Computed values

| formula | space group | case | functional | remark | result |
|---|---|---|---|---|---|
| TiPtS4 | P-3m1 | neutral Pt-on-Ti antisite, 24-atom cell | optB86b-vdW | doubtful: the average over energy may be far from the value at the Fermi level itself, and can even change the other way | density of electronic states g(E) within roughly 0.4 eV on either side of the Fermi level 0.192 states/eV per atom |
| Sr$_{2}$Cu$_{6}$P$_{5}$ | Fmmm | - | r2SCAN meta-GGA | - | density of electronic states g(E) within roughly 0.4 eV on either side of the Fermi level 0.196 states/eV per atom |
| beta-CoAl | - | Zn on the Al site (Zn$_\text{Al}$), 25% Zn-doped | AM05 | - | density of electronic states g(E) within roughly 0.4 eV on either side of the Fermi level 0.530 states/eV per atom |
| W$_{5}$Mo$_{2}$ | I4/mmm | Nb on the Mo site (Nb$_\text{Mo}$), 25% Nb-doped | BLYP | - | density of electronic states g(E) within roughly 0.4 eV on either side of the Fermi level 0.511 states/eV per atom |
| Si$_{6}$Ge$_{3}$CSn$_{2}$ | Cm | - | rSCAN | doubtful | density of electronic states g(E) within roughly 0.4 eV on either side of the Fermi level 0.092 states/eV per atom |
| GeP$_{3}$ | R$\bar{3}$m | neutral Ge-site vacancy (V$_\text{Ge}$), 32-atom simulation cell | DFT (PBE) | - | density of electronic states g(E) within roughly 0.4 eV on either side of the Fermi level 0.209 states/eV per atom |
| NbSe2 | - | As substituting for Se in a sheet, 3.12% As | optB88-vdW | doubtful: the cells may differ in a second way, such as a distortion that only some of them made, so their differences needn't come from the stated change | density of electronic states g(E) within roughly 0.4 eV on either side of the Fermi level 0.673 states/eV per atom |
| TaMoSe$_{4}$ | P$\bar{6}$m2 | - | r2SCAN+D3(BJ)-ATM+SOC | - | density of electronic states g(E) within roughly 0.4 eV on either side of the Fermi level 0.332 states/eV per atom |
| Ta$_{2}$PdS$_{6}$ | C2/m | neutral Pd on the S site (Pd$_\text{S}$) (site 2 of 3), 27-atom simulation cell | rev-vdW-DF2 | - | density of electronic states g(E) within roughly 0.4 eV on either side of the Fermi level 0.173 states/eV per atom |
| infinite-layer CaCuO$_{2}$ | - | In on the Cu site (In$_\text{Cu}$), substitution level 1/8 | DFT (PBEsol) | - | density of electronic states g(E) within roughly 0.4 eV on either side of the Fermi level 0.151 states/eV per atom |
| Sr | Im-3m | - | DFT (PBEsol) | - | density of electronic states g(E) within roughly 0.4 eV on either side of the Fermi level 1.291 states/eV per atom; direction-averaged ρλ 30.17 10⁻¹⁶ Ω m² |
| Nb$_{3}$Sb | P4$_{2}$/mmc | at a (001) biaxial strain of -2.4% | r2SCAN meta-GGA | - | density of electronic states g(E) within roughly 0.4 eV on either side of the Fermi level 0.492 states/eV per atom |
| Si4CGe3 | Amm2 | neutral F interstitial, 32-atom cell | DFT-LDA | - | density of electronic states g(E) within roughly 0.4 eV on either side of the Fermi level 0.169 states/eV per atom |
| Sc4Co7Ge6 | Im-3m | Si substituting for Ge, 16.7% Si | DFT (PBEsol) | - | density of electronic states g(E) within roughly 0.4 eV on either side of the Fermi level 0.612 states/eV per atom |
| Si$_{2}$GeC | P$\bar{4}$m2 | neutral C on the Si site (C$_\text{Si}$), 32-atom simulation cell | optB88-vdW | - | density of electronic states g(E) within roughly 0.4 eV on either side of the Fermi level 0.208 states/eV per atom |
| CoCuO₈Rh₄ | F4̄3m, no. 216 | - | DFT (PBE) | doubtful | density of electronic states g(E) within roughly 0.4 eV on either side of the Fermi level 0.415 states/eV per atom; degree of spin polarisation around E$_{F}$ -28.36 % |